DFT results

- Mg7In2Ga (P3m1, no. 156), neutral magnesium vacancy (next to 4 In and 6 Mg), 70-atom host supercell: BEEF-vdW near-Fermi-level density of states (DOS, window half-width ≈ 0.4 eV) 0.380 states/eV per atom
- Zr6ZnSb2 (P31m, no. 157): LDA near-Fermi-level density of states (DOS, window half-width ≈ 0.4 eV) 0.806 states/eV per atom
- Ba4Sb3 (I-43d, no. 220), barium-site cesium, sublattice concentration 1/16: HSE12 near-Fermi-level density of states (DOS, window half-width ≈ 0.4 eV) 0.815 states/eV per atom
- CrCo8 (I4/mmm, no. 139): r2SCAN (remark: doubtful: the cells may be in different spin or electronic states, so their differences needn't come from the stated change) near-Fermi-level density of states (DOS, window half-width ≈ 0.4 eV) 0.932 states/eV per atom, spin polarization near the Fermi level -16.98 %, largest on-site spin moment 2.479 Bohr magnetons
- Pt3Ge2 (Cmcm), Sn substituting for Ge (7-fold site), 1 in 12: BEEF-vdW near-Fermi-level density of states (DOS, window half-width ≈ 0.4 eV) 0.390 states/eV per atom
- Sc3ZrN4 (Cmmm, no. 65), neutral zirconium vacancy, 32-atom host supercell: r²SCAN+D3(BJ) near-Fermi-level density of states (DOS, window half-width ≈ 0.4 eV) 0.012 states/eV per atom
- Ru3Rh (P-6m2), Ag substituting for Ru (site 3 of 5), 2.78% Ag: PBEsol near-Fermi-level density of states (DOS, window half-width ≈ 0.4 eV) 0.949 states/eV per atom
- Zr3N2 (Immm, no. 71): HSE06 near-Fermi-level density of states (DOS, window half-width ≈ 0.4 eV) 0.320 states/eV per atom
- RuB2 (Pmmn): HSE06 (remark: doubtful: the average over energy may be far from the value at the Fermi level itself, and can even change the other way) near-Fermi-level density of states (DOS, window half-width ≈ 0.4 eV) 0.137 states/eV per atom
- YZnIn6 (P4/mmm, no. 123): r2SCAN near-Fermi-level density of states (DOS, window half-width ≈ 0.4 eV) 0.458 states/eV per atom
- 2H-NbSe2 (P63/mmc): HSE06 near-Fermi-level density of states (DOS, window half-width ≈ 0.4 eV) 0.620 states/eV per atom
- B2 PdCu: r2SCAN near-Fermi-level density of states (DOS, window half-width ≈ 0.4 eV) 1.015 states/eV per atom
- B2 PdIn: r²SCAN+SOC near-Fermi-level density of states (DOS, window half-width ≈ 0.4 eV) 0.312 states/eV per atom
- Y4AuAg3 (P4/mmm, no. 123), neutral silver vacancy (site 1 of 2), 32-atom host supercell: r²SCAN+SOC near-Fermi-level density of states (DOS, window half-width ≈ 0.4 eV) 0.687 states/eV per atom
- Hf3Zr3GaBi2 (P-62m, no. 189), neutral bismuth vacancy, 27-atom host supercell: HSEsol near-Fermi-level density of states (DOS, window half-width ≈ 0.4 eV) 0.469 states/eV per atom
- Y3ZrRh4 (P4/mmm, no. 123), yttrium-site strontium (14-fold site), sublattice concentration 1/12: HSE06 near-Fermi-level density of states (DOS, window half-width ≈ 0.4 eV) 0.416 states/eV per atom
- Y2Sc2O (P4/mmm, no. 123), scandium-site zirconium (12-fold site), sublattice concentration 1/12: MS1 near-Fermi-level density of states (DOS, window half-width ≈ 0.4 eV) 1.019 states/eV per atom
- NbVIr6 (P-6m2, no. 187): r2SCAN near-Fermi-level density of states (DOS, window half-width ≈ 0.4 eV) 0.424 states/eV per atom, arithmetic mean of the Voigt and Reuss shear moduli 198.9 GPa, polycrystalline Young's modulus (Hill) 499.7 GPa, mixing enthalpy with respect to P63/mmc VIr3 and P63/mmc NbIr3 20.27 meV atom⁻¹, Poisson's ratio (Voigt–Reuss–Hill average) 0.256, longitudinal sound velocity vl (polycrystalline) 5.682 km s⁻¹
- RuRh2 (P-3m1, no. 164), neutral interstitial hydrogen atom, 27-atom host supercell: HSE06 near-Fermi-level density of states (DOS, window half-width ≈ 0.4 eV) 0.804 states/eV per atom
- Ti3FeAl3Si2 (P31m): LDA near-Fermi-level density of states (DOS, window half-width ≈ 0.4 eV) 0.754 states/eV per atom
- Ti3Pd3SiGe2 (P-62m, no. 189): LAK near-Fermi-level density of states (DOS, window half-width ≈ 0.4 eV) 0.555 states/eV per atom
- Hf3Nb3TiC7 (Cm, no. 8): PBEsol near-Fermi-level density of states (DOS, window half-width ≈ 0.4 eV) 0.263 states/eV per atom
- LaSc3Al8 (P3m1, no. 156), scandium-site hafnium (next to 12 Al, 1 La and 3 Sc), sublattice concentration 1/9: HSE06 near-Fermi-level density of states (DOS, window half-width ≈ 0.4 eV) 0.438 states/eV per atom
- cubic quadruple perovskite LaMn7O12, neutral manganese vacancy (4-fold site), 40-atom host supercell: r²SCAN+rVV10 near-Fermi-level density of states (DOS, window half-width ≈ 0.4 eV) 0.173 states/eV per atom, spin polarization near the Fermi level 99.99 %, total spin moment per cell 49 Bohr magnetons, largest on-site spin moment 3.629 Bohr magnetons